1. BiPoCl in P3m1, #156: r²SCAN+rVV10 electronic density of states N(EF) with SO coupling 0.014 per eV per atom
2. scheelite-type BaWO4 in I41/a, interstitial H, in the growth that favours it most: r²SCAN with HSE06 band edges formation energy ΔEf with the Fermi level at the center of the bandgap 1.19 eV